In3Ga2Al3P3N5 in Cm by PBEsol+D3(BJ) (remark: doubtful: it includes the strain energy of another functional's geometry) -> mixing energy relative to In₃Ga₂Al₃P₈ and In₃Ga₂Al₃N₈ in the Cm structure 197.4 meV/atom